Crystal  Symmetry  System  Method  Remark  Result
HN(CH₃)₂ on Si-terminated tetragonal WSi₂(112)  -  -  rev-vdW-DF2  this method missed its lab check on binding energies  free energy of adsorption with harmonic vibrational contributions at 200 °C and 10 Pa -0.13 eV; free energy of adsorption with harmonic vibrational contributions at 300 °C and 10 Pa 0.12 eV; free energy of adsorption with harmonic vibrational contributions at 400 °C and 10 Pa 0.37 eV
diamond cubic Si  Fd-3m  S on Si's site next to interstitial F, charge +1, C1 symmetry, local vibrational mode: the only one, mainly a stretch of Si-F  RPBE at r²SCAN's lattice  -  harmonic wavenumber for a supercell of 64 lattice sites with single-k-point sampling 785 1/cm
4H-SiC  P63mc  Ru on Si's site, 4H polytype, charge 0, on the Si site with 4 C at 1.89 to 1.90 Å, atom: C with 3 Si at 1.88 Å and 1 Ru at 1.98 Å, 2.0 Å from the defect  PBEsol ΔSCF on r²SCAN geometries  such values missed their lab check  C 1s BE shift referenced to the same crystallographic site in the pristine host 0.09 eV; ΔEB(C 1s) relative to the perfect-crystal C site average 0.11 eV
unsupported (110) nanosheet of 16 cation layers taken from cubic rock-salt AlN (Fm-3m)  -  zero adsorbate coverage  r²SCAN+rVV10  not checked against measurements  mean cation Bader charge QB in cation layer 1 from the surface, averaged over the upper and lower faces 2.29 e; mean cation Bader charge QB in cation layer 2 from the surface, averaged over the upper and lower faces 2.46 e; mean cation Bader charge QB in cation layer 3 from the surface, averaged over the upper and lower faces 2.47 e; mean cation Bader charge QB in cation layer 4 from the surface, averaged over the upper and lower faces 2.47 e; mean cation Bader charge QB in cation layer 5 from the surface, averaged over the upper and lower faces 2.47 e; mean cation Bader charge QB in cation layer 6 from the surface, averaged over the upper and lower faces 2.47 e
gas-phase ion-pair formation e⁻ + BH2(NHtBu) → BH2⁻ + NHtBu⁺ (rearranged) + e⁻  -  -  r²SCAN-D4//ωB97X-D3(BJ)  not checked against measurements; a ground state's spin is unsure  0 K thermochemical threshold energy 10.09 eV
Sn_Ga defect near the interface between amorphous Al₂O₃ and the amorphous InGa₃Zn₂O₈ beneath it  -  0.7 Å deep in a-InGa₃Zn₂O₈, measured from interface 1  DFT (r2SCAN)  one site in one model; one charge is only metastable; the glass itself may hold the carrier; includes a wider rearrangement of the stack; the same calculation in HSE06 missed its lab check  (+1/-1) charge transition level above the VBM of amorphous InGa₃Zn₂O₈ 1.88 eV
a-In–Ga–Zn–O with cation ratio In:Ga:Zn = 4:1:1  -  O atom (bonded to 4 In; 3.41 Å from the defect) at an O vacancy (charge +2; the missing O was bonded to 4 In; nearest metals In at 2.3 Å, In at 2.3 Å, In at 2.5 Å, In at 2.6 Å and Ga at 3.7 Å)  DFT (r2SCAN)  such values missed their lab check; a learned potential made the glass  ¹⁷O quadrupolar coupling constant C_Q -2.53 MHz; EFG asymmetry parameter η 0.74
amorphous In-Ga-Zn oxide (In:Ga:Zn = 4:2:3)  -  O atom (bonded to 3 In and 1 Zn; 3.92 Å from the defect) at interstitial H (charge +1; as a hydroxyl; nearest metals Ga at 2.5 Å, In at 2.5 Å, In at 2.6 Å, Ga at 2.7 Å and In at 2.8 Å)  DFT (r2SCAN)  such values missed their lab check; a learned potential made the glass  ¹⁷O quadrupolar coupling constant C_Q 2.04 MHz; EFG asymmetry parameter η 0.46
the reaction Ru(acac)2(CO)2(g) + 1/2 Si2H6(g) → RuSi(s) + 2 CH3CHO(g) + 2 C2H4(g) + 4 CO(g) + 1/2 H2(g)  -  acac: acetylacetonate  CCSD(T) with measured sublimation enthalpies and rev-vdW-DF2's formation energy of the solid  -  enthalpy of reaction at 298 K 2.68 eV
AlAu  P2₁/m, No. 11  V_Au-V_Al divacancy, lattice parameter β = 92 deg  DFT (r2SCAN)  not checked against measurements; a lower path may exist  migration volume Vm across (100) -1.2 Å^3; attempt frequency ν* from harmonic transition-state theory (Vineyard), across (100) 100 THz; saddle-point imaginary frequency νi, absolute value, for the hop across (100) 0.9 THz
lanthanum vacancy defect at the (112)-oriented surface of ThSi₂-type LaSi₂ terminated by silicon atoms  -  unreconstructed, termination with the lowest surface energy  DFT (r2SCAN)  this method missed its lab check on pure metals' adatoms; a lower path may exist; this ideal face wouldn't be stable in equilibrium  migration energy perpendicular to [-110] 1.81 eV; activation energy for diffusion perpendicular to [-110] (formation + migration), stoichiometric crystal at 300 °C 2.28 eV
TaI₅ + SiI₃ → TaI₄ + SiI₄ reaction with all species adsorbed on Si-terminated TaSi₂(10-12)  -  -  harmonic transition-state theory on r²SCAN+rVV10//rev-vdW-DF2  the same calculation in rev-vdW-DF2 missed its lab check on barriers; close to its periodic image, so may depend on the cell's size; a lower path, on which other bonds change too, may exist; the barrier may be far too high, as the path may not begin at the reactant's lowest pose; further bonds break past the saddle  log10 of the forward rate constant in s⁻¹ at 200 °C, per site at unit coverages 3.7; log10 of the forward rate constant in s⁻¹ at 300 °C, per site at unit coverages 5.3; log10 of the forward rate constant in s⁻¹ at 400 °C, per site at unit coverages 6.4; log10 kb (s⁻¹ per site, unit coverages) at 300 °C 7.5
Hf₀.₅Zr₀.₅O₂ (orthorhombic, (100) orientation) on SiO₂ (amorphous)  -  Si atom (bonded to 4 O at 1.56 to 1.82 Å; 2.8 Å from the defect's centre; 4.6 Å into the amorphous SiO2 from the interface) at an O vacancy (charge +2; 3.3 Å into the amorphous SiO2 from the interface) in a stack  hybrid DFT (HSE06)  one small model of the interface; the alloy is an ordered stand-in  ground-state intrinsic atomic orbital (IAO) charge on the silicon atom 1.83 e
aqueous half-reaction [Mn(OH)4(H2O)2]⁻ + e⁻ ⇌ [Mn(OH)4]²⁻ + 2 H2O  -  -  LC-ωPBE-D3(BJ)/SMD//B3LYP-D4 with no outer waters and a literature proton hydration energy  the same calculation in ωB97M-V/SMD missed its lab check; the method's mean absolute error on like measurements is 0.44 V; a structure keeps a stray imaginary mode  standard reduction potential vs. SHE -0.53 V
Cu₂O(100) with 5.6×10¹⁴ cm⁻² bridging OH (copper native oxide model)  -  reaction O-H* + RuO4 → O* and (RuO4·H)*, surface cell area 1.43 nm², p = 10 Pa  transition-state theory on optB88-vdW//r²SCAN+rVV10  r2SCAN+rVV10 missed its lab check on sticking probabilities; an electron probably moves on adsorption; its electronic state is in doubt  log10 of the first-order rate constant for reaction of the adsorbed species, in s⁻¹, at 250 °C 6.2
pristine am-InGaZnO₄ surface  -  Cl atom (bonded to Ga of the surface) of reacted BCl3 (split into BCl2 (on O and Zn) and Cl (on Ga)), 0.86 nm⁻² coverage  PBEsol ΔSCF on r²SCAN+rVV10 geometries  not checked against measurements; one small patch, and a learned potential made the glass; other products may be lower  Cl 2p3/2 CLS vs. B-bonded Cl in gas-phase BCl₃ -2.18 eV